Computed values

rev-vdW-DF2//r2SCAN+rVV10 predicts that SiH2(NEt2)2 adsorbed on bare bixbyite In2O3(111) (coverage 0.56 per nm², reacted: split into SiC8H21N2 (on O) and H (on O), 1 Si-H bond opened) (remark: not checked against measurements; electrons probably enter the slab's conduction band, so it's sensitive to the cell and method; other products may be lower) has a reactive adsorption energy from the gas (negative if exothermic) of -2.76 eV.

RPBE-D3//r2SCAN+rVV10 gives ClF₃ on aminated monoclinic HfO₂(001) bearing 3.8 nm⁻² bridging NH₂ and 3.8 nm⁻² bridging OH (coverage 0.95 per nm², reacted: split into FCl (unbound) and 2 × F (on Hf), 2 Cl-F bonds opened) (remark: not checked against measurements; the surface is metastable, as it has a lower form; other products may be lower) a reactive adsorption energy from the gas (negative if exothermic) of -3.31 eV.

HSE06-D3//r2SCAN+rVV10 predicts that acetylacetone (enol) adsorbed on bare Si(111), with adatoms and rest atoms (2×2) (coverage 0.65 per nm², reacted: split into C5H7O2 (on Si) and H (on Si), 1 O-H bond opened) (remark: the same calculation in r2SCAN+rVV10 missed its lab check; other products may be lower) has a reactive adsorption energy from the gas (negative if exothermic) of -2.67 eV.

HSE06-D3//r2SCAN+rVV10 predicts that adsorbed ClF₃ on a bare β-Si₃N₄ (0001) surface (coverage 0.67 per nm², reacted: split into Cl (on N) and 3 × F (on Si), 3 Cl-F bonds opened) (remark: not checked against measurements; its spin isn't that in which it was relaxed; the surface is metastable, as it has a lower form) has a reactive adsorption energy from the gas (negative if exothermic) of -12.63 eV.

r2SCAN+rVV10 predicts that H₂O₂ adsorbate on a clean GaN(101̄0) substrate (coverage 1.01 per nm², reacted: split into O2H (on Ga) and H (on N), 1 O-H bond opened) (remark: not checked against measurements; other products may be lower) has a reactive adsorption energy from the gas (negative if exothermic) of -2.97 eV.

rev-vdW-DF2//r2SCAN+rVV10 gives BCl₃ on bare germanium(111), (2×2) with adatoms and rest atoms (coverage 0.60 per nm², reacted: split into BCl2 (on Ge) and Cl (on Ge), 1 B-Cl bond opened) (remark: the same calculation in r2SCAN+rVV10 missed its lab check; other products may be lower) a reactive adsorption energy from the gas (negative if exothermic) of -0.89 eV.

r2SCAN+rVV10 predicts that SiMe3(NHSiMe3) adsorbed on fluorinated rutile TiO2(110), with 5.2 terminal F and 5.2 bridging F per nm² (coverage 0.87 per nm², reacted: Si2C6H19NF (with F from the surface, unbound), 1 Si-C bond opened and 1 C-N bond formed) (remark: not checked against measurements; electrons probably enter the slab's conduction band, so it's sensitive to the cell and method; depends on the slab's thickness; the surface is metastable, as it has a lower form; other products may be lower) has a reactive adsorption energy from the gas (negative if exothermic) of -2.27 eV.

r2SCAN+rVV10 gives HBr adsorbed on bare rutile-phase GeO₂(110) (coverage 0.93 per nm², reacted: split into Br (on Ge) and H (on O), 1 Br-H bond opened) (remark: not checked against measurements; depends on the slab's thickness) a reactive adsorption energy from the gas (negative if exothermic) of -1.92 eV.

RPBE-D3//r2SCAN+rVV10 predicts that CF₂ adsorbed on the hydroxylated (11̄02) surface of α-Al₂O₃ carrying 4.1 terminal and 4.1 bridging OH per nm² (coverage 0.82 per nm², reacted: split into CF (on Al and O) and F (on Al), 1 C-F bond opened) (remark: not checked against measurements; other products may be lower) has a reactive adsorption energy from the gas (negative if exothermic) of -3.48 eV.

r2SCAN+rVV10 gives SiHCl₃ adsorbed on the bare (111) facet of Pd (coverage 0.95 per nm², reacted: split into SiCl3 (on Pd) and H (on Pd), 1 Si-H bond opened) (remark: this method missed its lab check; other products may be lower) a reactive adsorption energy from the gas (negative if exothermic) of -2.62 eV.

rev-vdW-DF2//r2SCAN+rVV10 predicts that ClF3 adsorbed on hydroxylated wurtzite ZnO(0001), with 5.6 bridging OH per nm² (coverage 0.92 per nm², reacted: split into F2Cl (on O and Zn) and F (on Zn), 1 Cl-F bond opened) (remark: not checked against measurements; the slab has an unscreened polarization field; other products may be lower) has a reactive adsorption energy from the gas (negative if exothermic) of -3.61 eV.

rev-vdW-DF2//r2SCAN+rVV10 gives GaMe3 adsorbed on AlN(0001), with three F for every four top Al atoms (coverage 1.00 per nm², reacted: split into GaC2H6 (on Al and F) and CH3 (on Al), 1 Ga-C bond opened) (remark: not checked against measurements; the slab has an unscreened polarization field; other products may be lower) a reactive adsorption energy from the gas (negative if exothermic) of -2.44 eV.